Formula; Space group; System; Theory; Remark; Result; experiment
Hf2Pd5Au; P4/mmm; (112) surface; PET-MAD, on a structure that it relaxed and DFT didn't; -; "E_ads(H) (MLIP relaxation and energy) -0.54 eV; CO adsorption energy from relaxation with a machine-learned potential -1.24 eV; ΔE_ads(H) − ΔE_ads(CO) (MLIP energies, MLIP-relaxed geometry) 0.71 eV"; -
(1 1 0)-oriented RuY₂Li surface; Fm-3m; -; r2SCAN+rVV10; -; electron work function 3.5 eV; -
TiN on 2.75 nm HfO2 and 0.4 nm SiO2, cap plane with 1 Sc and 1 Ti, oxygen plane with 3 vacant, contact plane with 4 vacant, second plane with 1 C; -; -; PBEsol; -; separation work 8.25 J/m^2; -
Ru₂Si; Pnma; -; r2SCAN; -; formation energy -0.4 eV per atom; -
PtLa; P6₃/mmc; -; PBE; -; formation energy -1.1 eV per atom; PtLa (Cmcm): formation enthalpy = -199 kJ/mol (298 K, high temperature calorimetry)
LiGa2TaO6; R3; -; r2SCAN; -; volume per atom 10 Å³/atom; -
cubic (3C) BP film 10 microns thick with a dopant density of 4 x 10^16 cm^-3; -; -; VASP (mBJ); -; "VBR 90.2 V; electric field for an electron ionisation coefficient of 10⁴ cm⁻¹ 1.00 MV/cm; electron drift velocity vn at electrical breakdown 1.22 10⁷ cm/s"; -
Cu₈Ir; P-31m; -; r2SCAN; -; net magnetization 0.0 μB/atom; -
GaAs containing 10^18.2 Be atoms/cm³, grown at 600 °C and anion richness 0.35 (0 = anion-poor, 1 = anion-rich); -; -; HSE (33% exact exchange) defect energies in mass action; an upper limit; log10(compensating charge concentration [cm^-3]) 12; -
NdNiAl; Pnma; (101) surface; RPBE; on (101), with the saddle 0.11 eV below the gas; activation barrier Ea for dissociating gaseous N₂ on the surface, calculated with the RPBE functional 0.00 eV; -
BaGeTeO6; P312; (11-22) surface; band alignment in G0W0 (on r2SCAN's bands); -; "E_vac − E_VBM at the G0W0 level 8.67 eV; electron affinity χ of the lowest-energy surface from G_0W_0 2.68 eV"; -
Pd2In3Sn; C2/m; -; r2SCAN; -; formation energy -0.4 eV per atom; -